We ran GGA-PBEsol on Ti at the coincidence-site-lattice (CSL) interface of Cu(111) and trigonal Ta2N(0001) with Ta termination (one solute atom per 0.72 nm², matched at 13:9 surface cells, rotated by 13.9°, Ta2N strained by -1.2% and -1.2%) (remark: not checked against measurements; an idealized interface, with no sites tried inside the Ta2N) and found that its energy change on moving the solute from a substitutional site in bulk Cu to the most stable segregation site is -0.31 eV. We ran r²SCAN on a solute Zn atom at the [001] symmetric tilt CSL boundary Σ17(410) in fcc Cu (substituting on the most open Cu site, one solute atom per 0.79 nm²) (remark: this method missed its lab check) and found that its segregation energy from substitutional solution in bulk copper (negative when the solute is bound) is -0.19 eV. When bismuth at the coincidence-lattice interface of copper (111) with the nitrogen-terminated (0001) face of WC-type TaN (substituting for Cu 2.9 Å from the interface plane, one solute atom per 0.66 nm², matched at 4:3 surface cells, rotated by 30°, TaN strained by -0.6% and -0.6%) is calculated with r²SCAN (remark: not checked against measurements; an idealized interface, with no sites tried inside the TaN), the segregation energy from substitutional solution in bulk copper (negative when the solute is bound) is 0.22 eV. We ran r²SCAN on Ti at the Cu(111)/β-Si3N4(0001) coincidence interface (substituting on the most compressed Cu site, one solute atom per 0.50 nm², matched at 9:1 surface cells, rotated by 0°, Si3N4 strained by -0.3% and -0.3%) (remark: not checked against measurements; an idealized interface, with no sites tried inside the Si3N4) and found that its segregation energy from substitutional solution in bulk copper (negative when the solute is bound) is 0.18 eV. We ran RPBE on P at the coincidence interface of Cu(111) with N-terminated TiN(111) (one solute atom per 0.66 nm², matched at 4:3 surface cells, rotated by 30°, TiN strained by -2.4% and -2.4%) (remark: not checked against measurements; an idealized interface, with no sites tried inside the TiN) and found that its energy change on moving the solute from a substitutional site in bulk Cu to the most stable segregation site is -0.23 eV. When Cl-segregated Cu(111)/wz-AlN(0001) coincidence interface, Al-terminated (substituting on the most open Cu site, one solute atom per 0.72 nm², matched at 13:9 surface cells, rotated by 13.9°, AlN strained by -2.2% and -2.2%) is calculated with r²SCAN (remark: not checked against measurements; an idealized interface, with no sites tried inside the AlN; the solute relaxes over 1 Å off that site), the segregation energy from substitutional solution in bulk copper (negative when the solute is bound) is -1.35 eV. We ran r²SCAN on Al at the coincidence interface of Cu(111) with bcc Ta(110) (substituting for Cu 3.1 Å from the interface plane, one solute atom per 0.78 nm², matched at 14:10 surface cells, rotated by 10.2°, Ta strained by 3.1% and -2.7%) (remark: not checked against measurements; an idealized interface, with no sites tried inside the Ta) and found that its segregation energy from substitutional solution in bulk copper (negative when the solute is bound) is -0.08 eV.